## monoclinic ordered Sc0.25In0.5Al0.25N (P2/m, monoclinic)
HSE06 results
calculated smallest direct gap: 2.658 eV
directional harmonic mean hole mass ⟨1/mh*⟩⁻¹: 0.447 m0

## tetragonal ordered BaZr0.5Ti0.5N2 (P4mm, tetragonal)
PBEsol results
calculated smallest direct gap: 0.715 eV

## CdZn4S2Te3 (R3m)
DD-RSH-CAM results
calculated smallest direct gap: 1.688 eV

## AgGaS2 (Cc), on the lattice of AuGaS2
mTASK results
calculated smallest direct gap: 2.629 eV
experiment: unstrained AgGaS2 (I-42d): band gap = 2.7 eV (300 K, thermal gap)

## MgZnS2 (P3m1)
r2SCAN results
calculated smallest direct gap: 3.062 eV

## rhombohedral Ba2AsPS6 (R3, rhombohedral), lattice parameters set to Ca2AsPS6 values
HSE06+D3(BJ) results
calculated smallest direct gap: 2.480 eV

## ilmenite-type CaPbO3 (R-3)
PBEsol results
calculated smallest direct gap: 1.814 eV

## InAl4Sb5 (Imm2), +1.5% biaxial strain in the (001) plane
r2SCANh results
calculated smallest direct gap: 1.761 eV